DFT results

HfO2 [Pca21], interstitial Si, in the growth that favours it most, with chemical potentials relative to the elements of 0 eV for Si by r2SCAN with HSE06 band edges (remark: a lower state may be missing; not checked against measurements) → formation energy with Fermi level at valence band top (charge +3) -5.02 eV, formation energy with Fermi level at valence band top (charge +2) -2.09 eV, formation energy with Fermi level at valence band top (charge +1) 2.46 eV, formation energy with Fermi level at valence band top (charge 0) 6.87 eV, formation energy with Fermi level at valence band top (charge -1) 12.05 eV, formation energy with Fermi level at valence band top (charge -2) 16.52 eV
c-boron nitride, interstitial Mo (Mo_i), chemical potentials referenced to the elemental phases by HSE06 (remark: a lower state may be missing; a hybrid suits this metal reservoir poorly; not checked against measurements) → formation energy with Fermi level at valence band top (charge +3) 12.13 eV, formation energy with Fermi level at valence band top (charge +2) 13.61 eV
zinc blende boron phosphide [F-43m], interstitial Si (Si_i), growth conditions chosen to minimise the dopant's formation energy, Si chemical potential 0 eV referenced to the element by r2SCAN with HSE06 band edges (remark: a lower state may be missing; an unsure finite-size correction; not checked against measurements) → formation energy with Fermi level at valence band top (charge +3) 6.93 eV, formation energy with Fermi level at valence band top (charge +2) 6.84 eV
HZO [P-1], P at the Zr position (P_Zr), ordered phase of the alloy, optimal growth conditions for incorporation, chemical potentials of 0 eV (P) and -4.17 eV (Zr) relative to their elemental references by r2SCAN with HSE06 band edges (remark: not checked against measurements) → formation energy with Fermi level at valence band top (charge +1) -0.21 eV, formation energy with Fermi level at valence band top (charge 0) 3.24 eV, formation energy with Fermi level at valence band top (charge -1) 5.97 eV, formation energy with Fermi level in mid gap 2.47 eV
wurtzite AlN [P63mc], Pt on Al's site, in the growth that favours it most, with chemical potentials relative to the elements of -0.25 eV for Pt and -2.23 eV for Al by r2SCAN with HSE06 band edges (remark: not checked against measurements) → formation energy with Fermi level at valence band top (charge +2) 3.19 eV, formation energy with Fermi level at valence band top (charge +1) 4.04 eV, formation energy with Fermi level at valence band top (charge 0) 5.85 eV, formation energy with Fermi level at valence band top (charge -1) 8.87 eV, formation energy with Fermi level at valence band top (charge -2) 12.59 eV, formation energy with Fermi level in mid gap 5.85 eV
4H-SiC [P63mc], interstitial W, in the growth that favours it most, with chemical potentials relative to the elements of -0.15 eV for W by r2SCAN with HSE06 band edges (remark: a lower state may be missing; the defect may not keep this charge in a larger cell; an unsure finite-size correction; not checked against measurements) → formation energy with Fermi level at valence band top (charge +5) 6.76 eV
2H-tungsten diselenide [P63/mmc], P at the Se position (P_Se), at the chemical-potential limit giving the lowest formation energy, Δμ(P) = -0.39 eV, Δμ(Se) = -0.68 eV (elemental references) by r2SCAN+rVV10 with HSE06 band edges (remark: not checked against measurements) → formation energy with Fermi level at valence band top (charge -1) 1.31 eV, formation energy with Fermi level in mid gap 0.56 eV